Computed values

In4Bi2SeS in F222 by BEEF-vdW => calculated band gap 0.00 eV
Co2Pt2PdNi in P4mm by optB88-vdW => density of states within about 0.4 eV of the Fermi level 1.268 states/eV per atom, spin polarisation near the Fermi level -50.86 %, largest spin moment on one atom 1.820 μB
Ca2Cr2O5 in Cm, substitutional Co on the Cr site (CoCr) (4-fold site), 1-in-8 replacement by HSE06 (remark: not the ground state) => lattice constant a 7.724 Å, lattice constant b 14.77 Å, lattice constant c 5.363 Å, mean distance from the doped site to its 4 nearest neighbours 1.982 Å, change in volume per atom -0.102 %
ordered GaSe0.5S0.5, substitutional Sb on the Se site (SbSe) in a sheet, 1-in-8 replacement by r²SCAN+D4 => net spin moment of the cell 1 μB, largest spin moment on one atom 0.236 μB